DFT results

When NbMoN [P31m] is calculated with r2SCAN meta-GGA, the formation energy per atom is -0.68 eV per atom.
When MgY2Al7 [P-4m2] is calculated with HSE06 hybrid DFT (remark: doubtful), the DOS within ~0.2 eV of EF is 0.363 states/eV per atom.